Calculated properties

| crystal | system | theory | remark | apparent activation energy relative to the separated neutral site and gas-phase H₂O [eV] |
|---|---|---|---|---|
| an O vacancy near the interface of SiO2 on the polar faces of 4H-SiC | 0.9 Å into the amorphous SiO2 from interface 1, the Si face, (0001), of 4H-SiC against SiO2, total charge 0, reaction: Si-Si + H2O → Si-OH + H-Si | hybrid DFT (HSE06) | one path at one site in one model; the bonds that change differ from those named; an end point may not be fully relaxed; more than one step, with one saddle converged; not checked against measurements | 1.95 |